According to SG4, tetragonal ordered Sn0.0625Ge0.125Si0.8125 in P-42m, No. 111 (remark: without LO-TO splitting) has an ω_max(Γ) of 494 cm^-1.

According to EAM (force field), tetragonal PtCo8 in I4/mmm, No. 139 (remark: without LO-TO splitting) has an ω_max(Γ) of 274 cm^-1.

At the r²SCAN0 level, Sr3WO6 in C2/m (-1% biaxial strain in the (010) plane) shows a theoretical Eg of 5.5 eV.

Measurements on SiC (P63mc) find a Young's modulus of 480 GPa (4H, single crystal, 298 K, p-type layer, doubly-clamped beams, resonant beam frequency), a C11 of 502 GPa (hexagonal (4H, 6H), single crystal, one value given for both 4H and 6H), a C12 of 95 GPa (hexagonal (4H, 6H), single crystal, one value given for both 4H and 6H) and a C13 of 52 GPa (4H, 300 K). Measurements on SiC (α, P63mc) find a shear modulus of 191 GPa (polycrystal, dynamic resonance). According to r²SCAN, 4H-SiC in P63mc, No. 186 has a modulus of rigidity (Hill average) of 203.7 GPa, an E_Hill of 470.7 GPa, an elastic modulus C11 of 527.9 GPa, an elastic modulus C12 of 108.6 GPa and an elastic modulus C13 of 49.37 GPa.

According to GGA-PBEsol, monoclinic Mo2As3 in C2/m, No. 12 (-1% [001] uniaxial strain) has a theoretical Eg of 0.0 eV.

According to vdW-DF2, rhombohedral Si9C7 in R3m, No. 160 (pressure: 1 GPa) (remark: doubtful) has a density of states N(E) averaged over approximately EF ± 0.4 eV of 0.219 states/eV per atom.

According to BEEF-vdW, monoclinic Mn3Pd7 in C2/m, No. 12 (spins antiparallel between neighbouring (010) planes) has a magnetic moment of 0.0 μB per atom.

At the PET-OMat-S+D3(BJ) (machine-learned potential) level, triclinic ordered AgBS1.5Se0.5 in P1, No. 1 (ordered P1 structure with 42% unlike-atom pairs) shows a volume of 16 Å³ per atom.

According to r²SCAN, AgH2OCl in Pmma (+2% biaxial strain in the (001) plane, other dimensions held) has a median photon energy of the optical transitions of 9.150 eV, a strain energy per atom of 1.674 meV/atom and an average in-plane stress (tensile positive) of 1.299 GPa.

At the PBE0 level, orthorhombic ordered Cd0.5Zn0.5S in Pna21, No. 33 shows a theoretical Eg (direct) of 3.339 eV.

At the MACE-MPA-0 (machine-learned potential) level, tetragonal Ag5Sn2 in P4/mmm, No. 123 shows a ΔEf of 0.0 eV/atom.

At the evGW0@r²SCAN level, Mg2SeS in Pmc21 shows an E_onset (α = 10 μm⁻¹) of 6.006 eV, a reflectance R at λ = 589 nm of 10.85 %, a real part of the complex refractive index at 589 nm of 1.982, an extinction coefficient k at 589 nm of 0.000, a real part of the complex refractive index at 193 nm of 2.980 and an extinction coefficient k at 193 nm of 0.303.